formula & space group & case & theory & result \\
\hline
delafossite YCuO2 & R-3m & +2% uniaxial strain along [11-20], other dimensions held & r2SCAN+D3(BJ) & computed smallest direct gap 2.938 eV \\
ZrSn2S2Se4 & C2/m & at 0.5 GPa & r2SCAN+D3(BJ) & longest distance from Zr to its first shell of neighbours 2.733 Å; change in volume -1.796 % \\
ordered CuIn0.5Ga0.5S2 & I-4 & - & LDA & volume 19.0 Å³ per atom \\
ordered CuGa0.5Al0.5Te2 & I-4 & - & r2SCAN & lowest optical phonon at the zone centre (negative if imaginary) 60.60 cm⁻¹ \\